First-principles data

- HfO2 (amorphous, bare surface), bis(ethylcyclopentadienyl)ruthenium adsorbed on a full inhibitor layer of aniline (bound by aniline → C6H6N* + H*; 1.7 per nm²), 1.19 nm² periodic slab model: HSE06-D3(BJ)//r2SCAN+rVV10 (remark: not checked against measurements; crowded by its periodic images; one patch of a glass that a learned potential made) molecular adsorption energy (negative if bound) -1.19 eV
- clean (100) surface of TiN, reaction Mo(CO)6 → Mo(CO)5* + CO* at a full inhibitor layer of 1,3-dimethylimidazol-2-ylidene (bound by IMe → C5H7N2* + ½ H2; 3.4 per nm²), less one molecule per cell,, supercell area 1.78 nm², p_gas = 10 Pa: transition-state theory on r2SCAN+rVV10 (remark: not checked against measurements; from a constrained structure, not a true saddle; with estimated vibrations) Arrhenius parameter Ea for the rate constant from the adsorbed state at 250 °C 0.73 eV, log10 of the frequency factor for reaction of the adsorbed molecule in s⁻¹ at 250 °C 13.1, common logarithm of the forward reaction rate coefficient (per second, from the adsorbed state) at 250 °C 6.0, log10 of the rate constant of the reverse reaction in s⁻¹ at 250 °C 8.0, log10 of the site-normalised forward rate (s⁻¹) at 250 °C, reverse step neglected 1.7
- tungsten (110) surface with an ordered (2×1) oxygen adlayer in three-fold hollows at half-monolayer coverage, reaction Ru(EtCp)2 → Ru(EtCp)* + EtCp* (Ru(EtCp)2 = bis(ethylcyclopentadienyl)ruthenium), supercell area 1.13 nm², p_gas = 10 Pa: transition-state theory on optB88-vdW//r2SCAN+rVV10 (remark: r2SCAN+rVV10 missed its lab check on sticking probabilities; the saddle covers only part of the step; with estimated vibrations) log10 of the site-normalised net rate (s⁻¹) at 150 °C, parallel reactions not considered -2.9, log10 of the site-normalised net rate (s⁻¹) at 250 °C, parallel reactions not considered -2.5, log10 of the site-normalised net rate (s⁻¹) at 350 °C, parallel reactions not considered -2.2, log10 of the site-normalised net rate (s⁻¹) at 450 °C, parallel reactions not considered -2.4